Computed values

At the PBEsol on HSE06 geometries level, a gold interstitial (Au_i) in hexagonal GaN (charge +2, spin 1/2, about Cs symmetry, nucleus: Ga with 4 N at 1.95 to 1.98 Å, 2.75 Å from the atom with the most spin) shows a net spin on the atom (in its Voronoi cell) of 0.001 electrons.

At the HSE06 (relaxed in HSE06) level, F-doped amorphous In-Zn-O (one F_O, In:Zn = 1:2) (remark: a learned potential made the glass; not checked against measurements) shows a standard deviation over sites of the reaction energy of filling the O vacancy (from ½F2, charge +2 when empty and +1 when filled, Fermi level at the conduction band minimum) of 0.80 eV.

At the PBE0-D3(BJ)/SMD//B3LYP-D4 level, the reaction of the HF2⁻ anion with AlCl2(H2O)–OAl(OH)2(H2O) (model compound for Al2O3) that cleaves the Al–O linkage in water (with 3 extra explicit water molecules and 1 M etchant, route where the new group first attaches to the metal) (remark: this method missed its lab check; the change with temperature is unreliable; the metal has fewer neighbors than in many solids, so may react far more easily than its film; the metal may hold too few waters; ωB97M-V's barriers on metals are below measured ones; forms with a further bridge, which can be much lower, were left out) shows a log10 of the Eyring rate per bond in s⁻¹ (80 °C, 1 mol/L of etchant) of 8.7.

At the harmonic transition-state theory on rev-vdW-DF2 level, the reaction HfHCp(NH)Cl* → HfCp(NH)Cl* + H* on Hf/N-terminated HfN(100) (remark: this method missed its lab check on barriers) shows a log10 of the forward rate constant in s⁻¹ (200 °C) of 6.1, a log10 of the forward rate constant in s⁻¹ (300 °C) of 7.3, a log10 of the forward rate constant in s⁻¹ (400 °C) of 8.2 and a log10 of the backward rate constant in s⁻¹ (300 °C, per site at unit coverages) of 10.6.